Computed values

* AgBiIn (Imm2, No. 44), (100) slab, 8.0 Å slab: RPBE (remark: doubtful: it includes the strain energy of another functional's geometry) surface energy γ 0.17 J m⁻²